First-principles data

At the r²SCAN level, NaAlO2 (Fd-3m) shows a bulk modulus of 99 GPa. According to r²SCAN, TlCu3S2 (C2/m) has a bulk modulus of 50 GPa. According to r²SCAN, Fe7Al (Im-3m) has a bulk modulus of 173 GPa. At the r²SCAN level, Hf3MnFe8 (R3m) shows a bulk modulus of 154 GPa. At the r²SCAN level, Mn5FeCo6 (Cmmm) shows a bulk modulus of 208 GPa. According to r²SCAN, Ba2AgO3 (Immm) has a bulk modulus of 84 GPa. At the r2SCAN+rVV10 level, InGaSeS2 (R3m) shows a bulk modulus of 39 GPa. According to r²SCAN, Mg3Te2Se (Cc) has a bulk modulus of 41 GPa. According to r²SCAN, ScTaC2 (R-3m) has a bulk modulus of 244 GPa. At the r²SCAN level, MgOsO4 (Cmmm) shows a bulk modulus of 168 GPa. At the r²SCAN level, Mg2Fe2O5 (Cmcm) shows a bulk modulus of 180 GPa. According to r2SCAN+rVV10, Cd3AsI3 (Pnma) has a bulk modulus of 22 GPa. At the r²SCAN level, Mn2GaGe (P4/mmm) shows a bulk modulus of 78 GPa. According to r²SCAN, Th3Bi2N2 (C2/m) has a bulk modulus of 84 GPa. At the r²SCAN level, Hf4C3 (R-3m) shows a bulk modulus of 183 GPa. According to r²SCAN, ZnSnF6 (Fm-3m) has a bulk modulus of 92 GPa.